{"formula": "gaseous ZrFCl3", "case": "name: trichlorofluorozirconium", "xc": "ωB97M-V//ωB97X-D3(BJ)", "contribution of zirconium 4d atomic orbitals to the molecular orbital holding the excess electron in the relaxed anion [%]": 68, "contribution of zirconium 5s atomic orbitals to the molecular orbital holding the excess electron in the relaxed anion [%]": 12, "contribution of chlorine 3p atomic orbitals to the molecular orbital holding the excess electron in the relaxed anion [%]": 10, "weight of the relaxed anion's excess-electron orbital outside the span of the occupied free-atom shells [%]": 7, "RMS radius of the excess-electron orbital in the relaxed anion [Å]": 1.6}
{"formula": "gaseous ZrCl(NH2)2", "case": "name: diamidochlorozirconium", "xc": "ωB97M-V//ωB97X-D3(BJ)", "contribution of zirconium 4d atomic orbitals to the molecular orbital holding the excess electron in the relaxed anion [%]": 52, "contribution of zirconium 5s atomic orbitals to the molecular orbital holding the excess electron in the relaxed anion [%]": 41, "weight of the relaxed anion's excess-electron orbital outside the span of the occupied free-atom shells [%]": 5, "RMS radius of the excess-electron orbital in the relaxed anion [Å]": 2.3}
{"formula": "gaseous ZrCpBr", "case": "name: bromo(cyclopentadienyl)zirconium", "xc": "ωB97M-V//ωB97X-D3(BJ)", "remark": "a ground state's spin is unsure", "contribution of zirconium 4d atomic orbitals to the molecular orbital holding the excess electron in the relaxed anion [%]": 85, "contribution of carbon 2p atomic orbitals to the molecular orbital holding the excess electron in the relaxed anion [%]": 13, "RMS radius of the excess-electron orbital in the relaxed anion [Å]": 1.7}
{"formula": "gaseous ZrCp2Me2", "case": "name: bis(cyclopentadienyl)dimethylzirconium", "xc": "ωB97M-V//ωB97X-D3(BJ)", "contribution of zirconium 4d atomic orbitals to the molecular orbital holding the excess electron in the relaxed anion [%]": 65, "contribution of carbon 2p atomic orbitals to the molecular orbital holding the excess electron in the relaxed anion [%]": 25, "contribution of hydrogen 1s atomic orbitals to the molecular orbital holding the excess electron in the relaxed anion [%]": 4, "RMS radius of the excess-electron orbital in the relaxed anion [Å]": 2.0}